Simulation summary

According to harmonic transition-state theory on r2SCAN+rVV10//rev-vdW-DF2, the HI(a) → H(a) + I(a) dissociation step on the Al/Ir-terminated IrAl(110) facet (remark: the same calculation in rev-vdW-DF2 missed its lab check on barriers; the saddle is mainly another motion than the bond's breaking) has a log₁₀ of the forward rate constant k_f (s⁻¹) at 200 °C of 12.2, a log₁₀ of the forward rate constant k_f (s⁻¹) at 300 °C of 12.2, a log₁₀ of the forward rate constant k_f (s⁻¹) at 400 °C of 12.2, a log10 of the backward rate constant in site⁻¹ s⁻¹ at 300 °C and unit coverages of -5.0 and a log10 of the probability of reaction per surface impingement from the gas at 300 °C of 0.0.